Calculated properties

With TPSS, we obtain for orthorhombic CsH₂AsO₄ (remark: doubtful: it includes the strain energy of another functional's geometry) an E_f of -1.3 eV per atom. With PBEsol, we obtain for tetragonal Al₈Ga₃InY₄ (I4/mmm) an E_f of -0.5 eV per atom. With r2SCAN, we obtain for rhombohedral Ga₂Ru₂V₃ (R-3m) an E_f of -0.4 eV per atom. Calculations on hexagonal Pb₈Ru (P-62m) with HSE06 yield an E_f of 0.1 eV per atom.